{"formula": "In3AlAs3Sb", "sg": "Pmm2", "xc": "BEEF-vdW", "cell volume per atom [Å^3/atom]": 30}
{"formula": "Cs3AgO2", "sg": "Ibam", "xc": "r2SCAN meta-GGA", "cell volume per atom [Å^3/atom]": 29}
{"formula": "CaRhAl5", "sg": "P4/mmm", "xc": "DFT (PBEsol)", "cell volume per atom [Å^3/atom]": 18}
{"formula": "MgCdZn2Te4", "sg": "P-42m", "xc": "SevenNet-0 (machine-learned potential)", "cell volume per atom [Å^3/atom]": 32}
{"formula": "ZrPtCuAl", "sg": "F-43m", "xc": "EAM (force field)", "cell volume per atom [Å^3/atom]": 17}
{"formula": "KNa3N4Cl2", "sg": "Cm", "xc": "DFT-LDA", "cell volume per atom [Å^3/atom]": 17}
{"formula": "ordered Sc0.5Ga0.5N", "sg": "P4mm", "xc": "PET-OMat-S (machine-learned potential)", "cell volume per atom [Å^3/atom]": 11}
{"formula": "YCu3Si2", "sg": "Cmmm", "xc": "PET-MAD-S 1.6 (machine-learned potential)", "cell volume per atom [Å^3/atom]": 15}